Computed values

We ran r2SCAN on Sr5Rh14B10 (Fmmm) and found that its reflectivity at 450 nm is 42 %, its reflectivity at 550 nm is 47 %, its reflectivity at 633 nm is 49 % and its reflectivity at 650 nm is 49 %.

When tetragonal Cu2Ti3Hf (P4mm, no. 99) is calculated with r2SCAN, the spectral position of the reflectivity minimum is 700 nm and the reflectance at the dip is 57 %.

We ran r2SCAN on tetragonal CoTa4B (P4/mcc, no. 124) and found that its D(EF) with spin-orbit interaction is 0.61 per eV per atom and its cohesion energy calculated with SO coupling is 7.16 eV/atom.

We ran r2SCAN+U on monoclinic Np3ScK4O12 (C2/m, no. 12) and found that its Vzz at the Sc nucleus is 0.93 ×10²¹ V/m², its Sc-site field-gradient asymmetry parameter is 0.42, its Sc NQCC (absolute value) is 4.92 MHz and its max. NQR freq. (Sc) is 1.04 MHz.

We ran r2SCAN on tetragonal Rh5ScCa2Ge2 (P4/mbm, no. 127) and found that its ρλ along the worst axis is 36.6 ×10⁻¹⁶ Ω m².

When orthorhombic AuFe2Sc6 (Immm, no. 71) is calculated with r2SCAN, the 11 component of the elastic stiffness tensor in Voigt notation is 123 GPa, the 12 component of the elastic stiffness tensor in Voigt notation is 51.9 GPa, the 13 component of the elastic stiffness tensor in Voigt notation is 53.0 GPa, the 22 component of the elastic stiffness tensor in Voigt notation is 106 GPa, the 23 component of the elastic stiffness tensor in Voigt notation is 62.6 GPa and the 33 component of the elastic stiffness tensor in Voigt notation is 109 GPa.

We ran r2SCAN on orthorhombic PaSr2O4 (Pbam, no. 55) and found that its VB1–VB2 splitting in the spin channel of the VBM is 0.00 eV.

When cubic AlZr3 (Pm-3n, no. 223) is calculated with r2SCAN, the Fermi-level DOS projected onto Zr 4d orbitals (per eV per Zr atom) is 1.01 and the Fermi-level DOS projected onto Al 3p orbitals (per eV per Al atom) is 0.28.

When tetragonal ZnAuPtPd (P4mm, no. 99) is calculated with r2SCAN, the ρλ along the worst axis is 10.9 ×10⁻¹⁶ Ω m².

We ran r2SCAN on the 193Ir Mössbauer spectrum of orthorhombic Ir3Fe5 (Cmmm, no. 65) and found that its mean IS (vs. metallic Ir) is 0.16 mm/s.

We ran r2SCAN on tetragonal Au3PtPd4 (I4/mmm, no. 139) and found that its ε2^inter(0.5 eV) is 72, its ε2^inter(0.75 eV) is 53, its ε2^inter(1 eV) is 39, its ε2^inter(1.25 eV) is 31, its ε2^inter(1.5 eV) is 25 and its ε2^inter(2 eV) is 17.

When Co2NbIn (Fm-3m) is calculated with r2SCAN, the shear modulus is 92.6 GPa, the elastic modulus is 238 GPa, the Poisson ratio is 0.28, the density ρ is 9.34 g/cm^3, the hydrostatic bulk modulus is 182 GPa and the A^U is 0.38.

When tetragonal VCaNaF6 (P42nm, no. 102) is calculated with HSE06, the largest sphere-integrated V moment magnitude is 1.55 μ_B.

We ran r2SCAN on Ti4GaAl3 (Pmmm) (remark: metallic, and in good metals electrons carry most of the heat) and found that its K/G is 1.49, its longitudinal wave speed cL is 7.04 km/s, its transverse sound velocity is 4.19 km/s, its vm is 4.63 km/s, its Debye temperature TD is 549 K and its amorphous limit of the lattice thermal conductivity is 1.4 W/(m K).

When hexagonal Zn5Na (P6/mmm, no. 191) is calculated with r2SCAN, the enthalpy of formation is -0.07 eV/atom.

When Na2LiPuBr6 (R3) is calculated with r2SCAN+U, the E_VBM − E_VBM(opposite spin) is 1.05 eV and the absolute difference between majority- and minority-spin CBM energies is 1.71 eV.

When monoclinic Zr2MnS4 (C2/m, no. 12) is calculated with r2SCAN, the mean Bader charge on manganese atoms is 1.19 e, the mean Bader charge on zirconium atoms is 1.93 e and the mean Bader charge on sulfur atoms is -1.26 e.

When hexagonal AlMn3Ta2 (P63/mmc, no. 194) is calculated with r2SCAN, the absolute local spin moment on Ta including SOC is 0.16 μ_B and the absolute local spin moment on Mn including SOC is 2.53 μ_B.

We ran r2SCAN shifted to the HSE06 gap on orthorhombic Cu2BaSiS4 (I222, no. 23) and found that its n∞ is 2.32, its ε∞ is 5.39, its refractive index at 589 nm is 2.45, its zero-frequency electronic birefringence Δn(0) is 0.051, its double refraction for 589 nm light is 0.055 and its photon energy at which the direct absorption coefficient reaches 1 μm⁻¹ is 2.94 eV.

We ran r2SCAN on orthorhombic Sn3Fe (Cmce, no. 64) and found that its density of states at the Fermi level is 0.41 per eV per atom.

We ran r2SCAN shifted to the HSE06 gap+SOC on rhombohedral NaRbI2 (R-3m, no. 166) and found that its n∞ is 1.78, its ε∞ is 3.15, its refractive index at 589 nm is 1.82, its zero-frequency electronic birefringence Δn(0) is 0.008, its double refraction for 589 nm light is 0.009 and its V-number is 25.

We ran r2SCAN on triclinic Ag3TeS (P-1, no. 2) and found that its Vzz at the Te nucleus is -19.3 ×10²¹ V/m², its Te-site field-gradient asymmetry parameter is 0.61, its Vzz at the S nucleus is 4.83 ×10²¹ V/m², its S-site field-gradient asymmetry parameter is 0.74, its S NQCC (absolute value) is 8.10 MHz and its max. NQR freq. (S) is 4.40 MHz.

We ran r2SCAN+rVV10 on rhombohedral AgBaSb (R3m, no. 160) and found that its mean Bader charge on barium atoms is 1.32 e, its mean Bader charge on silver atoms is -0.36 e and its mean Bader charge on antimony atoms is -0.96 e.

When AgS2 (C2/m) is calculated with r2SCAN+rVV10, the enthalpy of formation is 0.00 eV/atom.

When trigonal KRbSeO3 (P-3m1, no. 164) is calculated with r2SCAN, the energy separation between the two highest valence bands is 0.02 eV.

When tetragonal FeMo2V3 (P4/mmm, no. 123) is calculated with r2SCAN, the Fermi-level DOS projected onto V 3d orbitals (per eV per V atom) is 0.45, the Fermi-level DOS projected onto Mo 4d orbitals (per eV per Mo atom) is 0.35 and the Fermi-level DOS projected onto Fe 3d orbitals (per eV per Fe atom) is 0.29.

We ran r2SCAN on monoclinic TlNbP2O8 (C2/m, no. 12) and found that its me*[010] is 0.72 m0, its electron mass 11° off the a-axis is 4.0 m0 and its electron effective mass along a direction 11° from the reciprocal axis c* is 7.6 m0.

When VHO (F-43m) is calculated with r2SCAN, the computed energy gap is 1.60 eV.

When monoclinic Ti14MgO25 (C2/c, no. 15) is calculated with r2SCAN+U, the distance between the nearest titanium and oxygen atoms is 1.81 angstrom and the distance between the nearest magnesium and oxygen atoms is 2.01 angstrom.

We ran r2SCAN+rVV10 on trigonal La3PSe2 (P-3m1, no. 164) and found that its reflectivity at 450 nm is 23 %, its reflectivity at 550 nm is 15 %, its reflectivity at 633 nm is 10 % and its reflectivity at 650 nm is 10 %.

We ran r2SCAN on monoclinic Fe5CaAs3 (P21/m, no. 11) and found that its shear modulus is 56.0 GPa, its elastic modulus is 142 GPa, its Poisson ratio is 0.27, its density ρ is 6.62 g/cm^3, its hydrostatic bulk modulus is 104 GPa and its A^U is 0.32.

When KDy(C2O4)(SO4)·H2O (P21/c) is calculated with r2SCAN+rVV10, the mean Bader charge on potassium atoms is 0.89 e, the mean Bader charge on dysprosium atoms is 2.33 e, the mean Bader charge on hydrogen atoms is 0.64 e, the mean Bader charge on carbon atoms is 1.76 e, the mean Bader charge on sulfur atoms is 4.11 e and the mean Bader charge on oxygen atoms is -1.35 e.